clean m-HfO$_{2}$(001), surface Hf atom (bonded to 6 O; 0.9 Å below the adsorbate-free surface's top heavy atom) beside reacted SiF4 (split into F3Si (on Hf and O) and F (on Hf)), adsorbed at an areal density of 0.95/nm² by HSE06 ΔSCF on r2SCAN+rVV10 geometries (remark: its lab check passed, but had no case like this; the surface is metastable, as it has a lower form; other products may be lower; less sure for a transition metal in a compound) → Hf 4f7/2 core-level shift with respect to the substrate line 0.02 eV